Relaxed structures from a DFT study of interstitial Al in Al2O3 (R-3c)

They can include metastable forms and reference structures, such as a clean host or a free molecule. Learned potentials proposed many of the starting structures, and made any amorphous part.

A periodic cell (Al77O114, charge -1), relaxed in HSE06:
191
Lattice="4.7596 10.9917 -4.3321 7.1393 -9.6178 -4.3321 -11.8989 -1.374 -4.3321" pbc="T T T"
Al 0.071 -0.008 -11.131
Al 0.066 -2.802 -10.637
Al 2.39 1.387 -10.59
Al -2.367 1.458 -10.637
Al -2.38 -1.374 -9.983
O -3.194 -3.02 -9.943
O -0.549 -1.256 -9.942
O -3.398 0.153 -9.943
O -3.106 -5.425 -9.754
O -0.922 -4.117 -9.769
O 1.674 -2.873 -9.761
O 1.491 0.023 -9.754
O -0.734 1.26 -9.769
O -3.11 2.886 -9.761
O 1.641 2.857 -9.752
O -0.922 4.121 -9.756
O -3.11 5.382 -9.757
O 4.013 -1.264 -9.745
O 6.181 0.009 -9.695
O 4.019 1.263 -9.739
Al -4.752 -5.485 -8.907
Al -0.002 -5.481 -8.902
Al 2.366 -1.373 -8.907
Al 7.129 -1.397 -8.942
Al -4.754 2.735 -8.907
Al -0.013 2.739 -8.902
Al 4.753 2.749 -8.907
Al -2.399 6.854 -8.906
Al 9.519 0 -8.551
Al -4.752 -8.226 -8.43
Al -2.367 -4.12 -8.444
Al 2.372 -4.121 -8.427
Al -4.765 -0.013 -8.444
Al -0.009 0.01 -8.444
Al 4.74 -0.002 -8.43
Al -2.378 4.115 -8.427
Al 2.365 4.065 -8.427
Al -4.735 8.241 -8.45
O 7.834 -2.661 -7.67
Al -2.38 -1.374 -7.746
O 8.057 2.789 -7.669
O -6.373 8.115 -7.669
O -3.828 -9.607 -7.591
O -6.407 -8.343 -7.588
O -1.678 -8.346 -7.586
O -4.036 -6.749 -7.576
O 0.729 -6.744 -7.587
O -6.213 -5.489 -7.586
O -1.454 -5.527 -7.6
O 3.298 -5.481 -7.59
O -4.039 -4.213 -7.593
O 0.744 -4.242 -7.576
O 5.478 -4.21 -7.596
O -6.426 -2.646 -7.576
O 3.1 -2.637 -7.586
O 0.908 -1.391 -7.593
O 5.669 -1.377 -7.588
O 10.408 -1.347 -7.576
O -6.44 -0.1 -7.6
O 3.102 -0.121 -7.576
O 7.908 -0.097 -7.576
O 10.24 1.443 -7.576
O -4.009 1.482 -7.593
O 0.753 1.504 -7.6
O 5.473 1.489 -7.591
O -6.207 2.747 -7.576
O 3.307 2.72 -7.586
O -1.459 2.765 -7.576
O -4.027 4.002 -7.586
O 0.715 4.003 -7.587
O 5.487 4.008 -7.588
O 3.092 5.474 -7.555
O -6.402 5.598 -7.588
O -1.663 5.597 -7.59
O -3.853 6.849 -7.596
O 0.921 6.84 -7.55
O -1.715 8.099 -7.566
O -4.033 9.731 -7.588
O -1.609 -2.89 -7.373
O -4.079 -1.284 -7.373
O -1.453 0.052 -7.373
Al 9.477 -2.806 -6.799
Al 7.11 1.439 -6.799
Al -2.384 -6.863 -6.741
Al 2.377 -6.853 -6.747
Al -7.131 -6.845 -6.743
Al 0.01 -2.777 -6.668
Al 4.733 -2.753 -6.743
Al -4.79 -2.743 -6.668
Al -7.131 1.373 -6.741
Al -2.36 1.397 -6.668
Al 2.375 1.367 -6.741
Al -4.742 5.476 -6.743
Al -0.013 5.485 -6.747
Al 4.754 5.482 -6.744
Al -2.389 9.629 -6.744
Al -4.752 -5.491 -6.26
Al 0 -5.509 -6.263
Al 4.773 -5.48 -6.266
Al -7.151 -1.368 -6.263
Al 2.371 -1.37 -6.26
Al 7.06 -1.405 -6.305
Al -9.513 2.731 -6.258
Al -4.759 2.738 -6.26
Al 0.011 2.754 -6.263
Al 4.742 2.751 -6.258
Al 7.146 6.85 -6.266
Al -2.401 6.873 -6.266
Al 2.336 -9.606 -6.237
Al 2.39 6.826 -6.237
O 4.029 -9.723 -5.445
O 1.636 -8.118 -5.411
O 6.436 -8.106 -5.363
O -0.926 -6.892 -5.43
O 3.846 -6.85 -5.445
O -3.106 -5.624 -5.417
O 1.663 -5.611 -5.421
O 6.417 -5.592 -5.413
O -5.511 -4.032 -5.402
O 4.033 -4.01 -5.425
O -8.071 -2.757 -5.421
O 1.487 -2.757 -5.402
O 6.194 -2.762 -5.429
O -10.229 -1.48 -5.411
O 4.03 -1.485 -5.424
O -7.885 0.125 -5.43
O 1.663 0.123 -5.417
O 6.414 0.108 -5.437
O -10.435 1.383 -5.407
O -5.698 1.379 -5.417
O 3.844 1.366 -5.42
O -7.865 2.645 -5.42
O 1.671 2.644 -5.43
O -3.116 2.666 -5.402
O 6.373 2.654 -5.422
O -5.49 4.233 -5.424
O -0.733 4.245 -5.421
O 4.035 4.223 -5.407
O -3.304 5.498 -5.425
O 1.453 5.475 -5.411
O 6.227 5.482 -5.413
O 4.04 6.723 -5.363
O -0.751 6.756 -5.445
O 6.423 8.337 -5.445
O 1.646 8.351 -5.445
O 3.843 9.616 -5.445
O -0.665 -4.075 -5.347
O -3.347 -2.819 -5.32
O -5.576 -1.509 -5.347
O -0.645 -1.489 -5.32
O -3.148 0.186 -5.32
O -0.899 1.461 -5.347
Al -2.38 -1.374 -4.818
Al 4.744 -8.224 -4.61
Al 2.403 -4.131 -4.574
Al -9.516 0.004 -4.575
Al 4.773 -0.007 -4.57
Al -2.384 4.146 -4.574
Al 2.382 4.116 -4.575
Al 4.784 8.246 -4.61
Al -2.332 -4.212 -4.518
Al -4.862 0.003 -4.518
Al 0.053 0.087 -4.518
Al 2.369 -6.847 -4.118
Al 4.764 -2.743 -4.095
Al -7.181 1.414 -4.094
Al 2.435 1.389 -4.094
Al -0.015 5.475 -4.118
Al 4.771 5.48 -4.098
Al -4.817 -2.784 -4.028
Al 0.059 -2.779 -4.028
Al -2.383 1.441 -4.028
O 3.133 -5.388 -3.264
O 3.123 -2.864 -3.258
O 3.314 -0.009 -3.255
O 3.13 2.877 -3.254
O 0.924 4.122 -3.256
O 3.113 5.37 -3.259
O 0.982 -4.161 -3.234
O -1.476 -3.162 -3.154
O -4.38 -1.263 -3.154
O 0.755 -1.248 -3.218
O -6.325 0.08 -3.223
O -1.284 0.302 -3.154
O -4.057 1.278 -3.218
O 0.852 1.315 -3.223
O -1.648 2.931 -3.234
Al -2.38 -1.374 -2.49
Al 2.395 -1.38 -2.415
Al 0.014 2.75 -2.412
Al 0.032 0.031 -1.904

A periodic cell (Al77O114, charge -2, net moment 1 μB), relaxed in HSE06:
191
Lattice="4.7596 10.9917 -4.3321 7.1393 -9.6178 -4.3321 -11.8989 -1.374 -4.3321" pbc="T T T"
Al -0.011 -0.003 -11.103
Al -0.006 -2.74 -10.593
Al -2.372 1.372 -10.599
Al 2.372 1.379 -10.599
O -3.303 -0.018 -9.884
O -0.93 -4.107 -9.752
O 1.653 -2.848 -9.759
O -0.722 -1.258 -9.789
O 4.032 -1.262 -9.751
O 1.472 -0.009 -9.769
O 6.205 0.008 -9.752
O -0.699 1.283 -9.797
O 4.016 1.259 -9.754
O 1.659 2.868 -9.755
O -0.913 4.114 -9.756
O -3.098 5.383 -9.751
O -3.133 -5.349 -9.746
O -3.122 -2.827 -9.724
O -3.093 2.858 -9.735
Al -4.764 -5.486 -8.897
Al -0.013 -5.479 -8.908
Al 2.396 -1.383 -8.918
Al 7.135 -1.365 -8.911
Al -2.41 -1.29 -8.915
Al 4.76 2.743 -8.931
Al 0.024 2.753 -8.922
Al -2.382 6.878 -8.909
Al -4.713 2.755 -8.841
Al -5.271 0.018 -8.634
Al 0.053 -0.006 -8.487
Al -4.769 -8.238 -8.427
Al -2.377 -4.086 -8.403
Al 2.399 -4.13 -8.43
Al 4.763 -0.001 -8.429
Al 9.52 0.002 -8.439
Al -2.368 4.141 -8.412
Al 2.401 4.126 -8.429
Al -4.771 8.241 -8.43
O -6.839 -0.116 -7.672
O -1.564 -0.076 -7.73
O -3.842 -9.618 -7.594
O -6.415 -8.353 -7.588
O -1.688 -8.345 -7.571
O -4.031 -6.761 -7.579
O -6.218 -5.508 -7.584
O -1.466 -5.475 -7.567
O 3.306 -5.482 -7.555
O -4.037 -4.253 -7.564
O 0.761 -4.252 -7.583
O 5.5 -4.232 -7.572
O -1.512 -2.691 -7.566
O -6.447 -2.645 -7.613
O 3.116 -2.645 -7.597
O 7.868 -2.621 -7.57
O 0.958 -1.38 -7.602
O 5.674 -1.387 -7.597
O 10.432 -1.367 -7.588
O 3.119 -0.122 -7.596
O 7.853 -0.12 -7.611
O 0.772 1.499 -7.625
O 5.491 1.497 -7.615
O 10.257 1.494 -7.626
O -6.186 2.736 -7.599
O 3.305 2.745 -7.601
O -1.335 2.836 -7.59
O 8.064 2.767 -7.62
O 5.472 4.023 -7.607
O -4.025 4.104 -7.585
O 0.784 4.051 -7.568
O -6.422 5.615 -7.577
O -1.644 5.615 -7.569
O 3.119 5.606 -7.571
O -3.841 6.884 -7.58
O -6.416 8.128 -7.598
O -4.046 9.728 -7.587
O 0.696 -6.732 -7.545
O 0.929 6.862 -7.547
O -1.664 8.108 -7.548
O -3.595 -1.606 -7.404
O -3.723 1.774 -7.396
Al -2.052 1.427 -6.753
Al 2.384 1.358 -6.757
Al 7.172 1.389 -6.818
Al -7.136 -6.876 -6.732
Al -2.385 -6.854 -6.737
Al 2.376 -6.866 -6.744
Al -4.801 -2.802 -6.688
Al 0.093 -2.784 -6.746
Al 4.755 -2.759 -6.746
Al 9.519 -2.73 -6.728
Al -4.174 0.07 -6.687
Al -7.197 1.429 -6.71
Al -4.767 5.529 -6.741
Al 0.005 5.518 -6.726
Al 4.77 5.497 -6.732
Al -2.405 9.607 -6.736
Al 2.383 -9.613 -6.26
Al -4.749 -5.525 -6.255
Al -7.242 -1.396 -6.282
Al 2.367 -1.381 -6.282
Al 7.125 -1.374 -6.259
Al -9.579 2.778 -6.252
Al 0.112 2.845 -6.255
Al 4.719 2.765 -6.309
Al -2.376 6.866 -6.254
Al 0 -5.499 -6.25
Al 4.763 -5.51 -6.245
Al -2.218 -1.568 -6.209
Al -4.689 2.795 -6.166
Al 7.145 6.848 -6.247
Al 2.387 6.875 -6.239
O -2.592 0.107 -5.593
O 6.269 0.088 -5.493
O 3.797 1.359 -5.473
O 6.37 2.704 -5.503
O 4.029 -9.73 -5.425
O 1.645 -8.131 -5.425
O 6.404 -8.131 -5.422
O -0.925 -6.872 -5.417
O 3.833 -6.869 -5.415
O -3.097 -5.618 -5.407
O 1.654 -5.611 -5.407
O 6.409 -5.602 -5.402
O -5.481 -4.096 -5.398
O -0.709 -4.03 -5.386
O 4.04 -4.028 -5.408
O -8.127 -2.78 -5.426
O 1.497 -2.778 -5.426
O 6.205 -2.746 -5.415
O -5.705 -1.726 -5.356
O -10.279 -1.498 -5.407
O -0.613 -1.535 -5.409
O 3.988 -1.539 -5.441
O -7.919 0.119 -5.404
O 1.649 0.111 -5.441
O -10.468 1.377 -5.413
O -0.741 1.498 -5.415
O -5.896 1.624 -5.35
O -7.991 2.702 -5.392
O 1.704 2.669 -5.414
O 4.033 4.239 -5.419
O -5.484 4.274 -5.408
O -0.698 4.275 -5.404
O -3.288 5.506 -5.398
O 1.47 5.514 -5.392
O 6.228 5.488 -5.407
O -0.724 6.77 -5.405
O 4.038 6.754 -5.414
O 6.387 8.331 -5.418
O 1.65 8.358 -5.414
O 3.826 9.615 -5.425
O -3.289 -2.795 -5.315
O -3.056 2.674 -5.29
Al 4.758 -8.24 -4.587
Al 2.393 -4.138 -4.566
Al 4.588 -0.079 -4.594
Al -9.552 -0.007 -4.579
Al 0.009 0.021 -4.587
Al 2.397 4.148 -4.554
Al 4.747 8.241 -4.574
Al -2.367 -4.151 -4.535
Al -5.005 -0.02 -4.544
Al -2.342 4.141 -4.535
Al 2.372 -6.863 -4.102
Al -4.768 -2.772 -4.065
Al 0.013 -2.766 -4.085
Al 4.753 -2.779 -4.09
Al -7.221 1.443 -4.078
Al -2.417 1.369 -4.108
Al 2.37 1.395 -4.086
Al 0.011 5.517 -4.083
Al 4.78 5.493 -4.089
O 3.169 -0.091 -3.282
O -1.459 0.007 -3.268
O 3.11 5.405 -3.253
O 3.111 -5.397 -3.242
O 0.932 -4.132 -3.244
O -1.641 -2.864 -3.235
O 3.102 -2.889 -3.247
O -4.074 -1.274 -3.224
O 0.701 -1.277 -3.242
O -6.296 0.023 -3.235
O -4.054 1.256 -3.232
O 0.733 1.261 -3.24
O -1.642 2.858 -3.219
O 3.057 2.902 -3.236
O 0.904 4.141 -3.237
Al -2.396 -1.372 -2.425
Al 2.321 -1.427 -2.402
Al -0.007 2.743 -2.406
Al -0.015 -0.002 -1.933
